| Compound | Space group | Theory | Calculated band gap [eV] |
|---|---|---|---|
| SnSi4Ge11 | Pm | GGA-PBEsol | 0.00 |